DFT results

| compound | theory | remark | result |
|---|---|---|---|
| amorphous N38Si32H30 at 2.261 g/cm³ | r2SCAN+rVV10 | a learned potential made the glass | phonon heat capacity C$_{v}$(500 K) in the harmonic approximation 1.17 J/g·K; phonon heat capacity C$_{v}$(600 K) in the harmonic approximation 1.27 J/g·K |
| melt-quenched amorphous Si$_{0.73}$Al$_{0.27}$O$_{1.36}$N$_{0.34}$ | r2SCAN+rVV10 | a learned potential made the glass | phonon heat capacity C$_{v}$(100 K) in the harmonic approximation 0.231 J/g·K; phonon heat capacity C$_{v}$(150 K) in the harmonic approximation 0.388 J/g·K; phonon heat capacity C$_{v}$(200 K) in the harmonic approximation 0.524 J/g·K; phonon heat capacity C$_{v}$(250 K) in the harmonic approximation 0.640 J/g·K; phonon heat capacity C$_{v}$(300 K) in the harmonic approximation 0.736 J/g·K; phonon heat capacity C$_{v}$(400 K) in the harmonic approximation 0.881 J/g·K |
| amorphous Ge35As28Se37 | r2SCAN+rVV10 | a learned potential made the glass | phonon heat capacity C$_{v}$(500 K) in the harmonic approximation 0.323 J/g·K; phonon heat capacity C$_{v}$(600 K) in the harmonic approximation 0.325 J/g·K |
| melt-quenched amorphous Si$_{77}$N$_{18}$B$_{5}$ (density 2.387 g/cm³) | r2SCAN+rVV10 | a learned potential made the glass | phonon heat capacity C$_{v}$(100 K) in the harmonic approximation 0.267 J/g·K; phonon heat capacity C$_{v}$(150 K) in the harmonic approximation 0.436 J/g·K; phonon heat capacity C$_{v}$(200 K) in the harmonic approximation 0.567 J/g·K; phonon heat capacity C$_{v}$(250 K) in the harmonic approximation 0.664 J/g·K; phonon heat capacity C$_{v}$(300 K) in the harmonic approximation 0.735 J/g·K; phonon heat capacity C$_{v}$(400 K) in the harmonic approximation 0.828 J/g·K |
| melt-quenched amorphous B$_{45}$C$_{5}$H$_{10}$N$_{40}$ (density 2.497 g/cm³) | r2SCAN+rVV10 | a learned potential made the glass | phonon heat capacity C$_{v}$(100 K) in the harmonic approximation 0.145 J/g·K; phonon heat capacity C$_{v}$(150 K) in the harmonic approximation 0.316 J/g·K; phonon heat capacity C$_{v}$(200 K) in the harmonic approximation 0.507 J/g·K; phonon heat capacity C$_{v}$(250 K) in the harmonic approximation 0.698 J/g·K; phonon heat capacity C$_{v}$(300 K) in the harmonic approximation 0.878 J/g·K; phonon heat capacity C$_{v}$(400 K) in the harmonic approximation 1.18 J/g·K |
| a-Ta$_{65}$Ni$_{35}$ (at.%) | r2SCAN | a learned potential made the glass | phonon heat capacity C$_{v}$(500 K) in the harmonic approximation 0.177 J/g·K; phonon heat capacity C$_{v}$(600 K) in the harmonic approximation 0.178 J/g·K |
| amorphous Si15As5Te50S30 | r2SCAN+rVV10 | a learned potential made the glass; the alloy has partly unmixed | phonon heat capacity C$_{v}$(500 K) in the harmonic approximation 0.294 J/g·K; phonon heat capacity C$_{v}$(600 K) in the harmonic approximation 0.298 J/g·K |
| melt-quenched amorphous In$_{2}$O$_{3}$-SnO$_{2}$ (molar ratio 37.9:62.1) | r2SCAN+rVV10 | a learned potential made the glass | phonon heat capacity C$_{v}$(500 K) in the harmonic approximation 0.425 J/g·K; phonon heat capacity C$_{v}$(600 K) in the harmonic approximation 0.438 J/g·K |
| amorphous Si76H24 at 2.240 g/cm³ | r2SCAN+rVV10 | a learned potential made the glass | phonon heat capacity C$_{v}$(100 K) in the harmonic approximation 0.308 J/g·K; phonon heat capacity C$_{v}$(150 K) in the harmonic approximation 0.478 J/g·K; phonon heat capacity C$_{v}$(200 K) in the harmonic approximation 0.618 J/g·K; phonon heat capacity C$_{v}$(250 K) in the harmonic approximation 0.723 J/g·K; phonon heat capacity C$_{v}$(300 K) in the harmonic approximation 0.799 J/g·K; phonon heat capacity C$_{v}$(400 K) in the harmonic approximation 0.897 J/g·K |
| melt-quenched amorphous SnO$_{2}$–MgO–Ga$_{2}$O$_{3}$ (66.3 mol% SnO$_{2}$, 30.1 mol% MgO, 3.6 mol% Ga$_{2}$O$_{3}$) | r2SCAN+rVV10 | a learned potential made the glass | phonon heat capacity C$_{v}$(500 K) in the harmonic approximation 0.517 J/g·K; phonon heat capacity C$_{v}$(600 K) in the harmonic approximation 0.535 J/g·K |
| a-W$_{71}$Ni$_{29}$ (at.%) | r2SCAN | a learned potential made the glass; some cells are partly ordered | phonon heat capacity C$_{v}$(100 K) in the harmonic approximation 0.113 J/g·K; phonon heat capacity C$_{v}$(150 K) in the harmonic approximation 0.139 J/g·K; phonon heat capacity C$_{v}$(200 K) in the harmonic approximation 0.151 J/g·K; phonon heat capacity C$_{v}$(250 K) in the harmonic approximation 0.157 J/g·K; phonon heat capacity C$_{v}$(300 K) in the harmonic approximation 0.160 J/g·K; phonon heat capacity C$_{v}$(400 K) in the harmonic approximation 0.164 J/g·K |
| melt-quenched amorphous SiO$_{2}$–Al$_{2}$O$_{3}$–MgO (63.3 mol% SiO$_{2}$, 13 mol% Al$_{2}$O$_{3}$, 23.7 mol% MgO) | r2SCAN+rVV10 | a learned potential made the glass | phonon heat capacity C$_{v}$(100 K) in the harmonic approximation 0.265 J/g·K; phonon heat capacity C$_{v}$(150 K) in the harmonic approximation 0.429 J/g·K; phonon heat capacity C$_{v}$(200 K) in the harmonic approximation 0.567 J/g·K; phonon heat capacity C$_{v}$(250 K) in the harmonic approximation 0.681 J/g·K; phonon heat capacity C$_{v}$(300 K) in the harmonic approximation 0.774 J/g·K; phonon heat capacity C$_{v}$(400 K) in the harmonic approximation 0.910 J/g·K |
| melt-quenched amorphous H$_{27}$Si$_{73}$ (density 2.068 g/cm³) | r2SCAN+rVV10 | a learned potential made the glass | phonon heat capacity C$_{v}$(100 K) in the harmonic approximation 0.318 J/g·K; phonon heat capacity C$_{v}$(150 K) in the harmonic approximation 0.493 J/g·K; phonon heat capacity C$_{v}$(200 K) in the harmonic approximation 0.637 J/g·K; phonon heat capacity C$_{v}$(250 K) in the harmonic approximation 0.744 J/g·K; phonon heat capacity C$_{v}$(300 K) in the harmonic approximation 0.822 J/g·K; phonon heat capacity C$_{v}$(400 K) in the harmonic approximation 0.922 J/g·K |
| melt-quenched amorphous Ge$_{26}$Sb$_{29}$Te$_{24}$Se$_{21}$ (at.%) | r2SCAN+rVV10 | a learned potential made the glass | phonon heat capacity C$_{v}$(500 K) in the harmonic approximation 0.243 J/g·K; phonon heat capacity C$_{v}$(600 K) in the harmonic approximation 0.244 J/g·K |
| melt-quenched amorphous Ga$_{12}$Te$_{88}$ (at.%) | r2SCAN+rVV10 | a learned potential made the glass | phonon heat capacity C$_{v}$(100 K) in the harmonic approximation 0.172 J/g·K; phonon heat capacity C$_{v}$(150 K) in the harmonic approximation 0.189 J/g·K; phonon heat capacity C$_{v}$(200 K) in the harmonic approximation 0.196 J/g·K; phonon heat capacity C$_{v}$(250 K) in the harmonic approximation 0.200 J/g·K; phonon heat capacity C$_{v}$(300 K) in the harmonic approximation 0.202 J/g·K; phonon heat capacity C$_{v}$(400 K) in the harmonic approximation 0.204 J/g·K |
| melt-quenched amorphous Ta$_{2}$O$_{5}$–ZrO$_{2}$–SiO$_{2}$ (48.1 mol% Ta$_{2}$O$_{5}$, 40 mol% ZrO$_{2}$, 11.9 mol% SiO$_{2}$) | r2SCAN+rVV10 | a learned potential made the glass | phonon heat capacity C$_{v}$(100 K) in the harmonic approximation 0.140 J/g·K; phonon heat capacity C$_{v}$(150 K) in the harmonic approximation 0.208 J/g·K; phonon heat capacity C$_{v}$(200 K) in the harmonic approximation 0.262 J/g·K; phonon heat capacity C$_{v}$(250 K) in the harmonic approximation 0.302 J/g·K; phonon heat capacity C$_{v}$(300 K) in the harmonic approximation 0.333 J/g·K; phonon heat capacity C$_{v}$(400 K) in the harmonic approximation 0.374 J/g·K |